DFT results

With one-shot HSE06 on r²SCAN+rVV10 orbitals and geometries, we obtain for a free-standing (001) film of 6 cation layers cut from polar orthorhombic (Pca21) HfO2 (polar axis c, with 2 × (O replaced by NH) on each face per 26 Å² cell, faces named by its polarization as cut) (remark: not checked against measurements; the film left that phase as it relaxed, and what it became depends on the search) a surface excess energy per unit area, averaged over the top and bottom surfaces and referenced to the crystal and free NH₃ and H₂O at 0 K of 2.598 J m-2 and a formation energy relative to bulk monoclinic P21/c and gas-phase NH₃ and H₂O at 0 K of 780.0 meV per cation.

Calculations on a free-standing (001) film of 4 cation layers cut from tetragonal (P42/nmc) ZrO2 (indexed on a 3.6 × 3.6 × 5.2 Å cell, in-plane lattice relaxed, with areas as cut, bare) with r²SCAN+rVV10 (remark: not checked against measurements; the film left that phase as it relaxed, and what it became depends on the search) yield a slab energy in excess of the bulk crystal divided by the total area of both surfaces of 1.196 J m-2, an E_rel (reference: bulk monoclinic P21/c) of 543.1 meV per cation and an absolute vacuum-level difference between the two surfaces of 0.00 eV.

With r²SCAN on r²SCAN+rVV10 geometries, we obtain for a free-standing (101) film of 8 cation layers cut from polar orthorhombic (Pca21) Hf0.5Zr0.5O2 (polar axis c, Hf and Zr in alternate planes, at +1.5% biaxial strain, bare) (remark: not checked against measurements; includes the effect of the field from its faces' net charge; it may have no barrier to the lower form; only metastable) a slab excess energy over the equally strained bulk, divided by the combined area of both faces of 1.854 J m-2 and an energy above the unstrained bulk P21/c phase of 614.4 meV per cation.